First-principles data

According to MACE-MPA-0 (machine-learned potential), CaLa2O4 [Fd-3m] has an aggregate compressional wave velocity VP of 5.342 km/s, a polycrystalline transverse sound velocity of 2.853 km/s and an elastic Debye temperature θD of 356.0 K.
At the PET-MAD-S 1.6 (machine-learned potential) level, ZrAl6 [Fm-3m] shows an aggregate compressional wave velocity VP of 6.795 km/s, a polycrystalline transverse sound velocity of 4.003 km/s and an elastic Debye temperature θD of 498.4 K.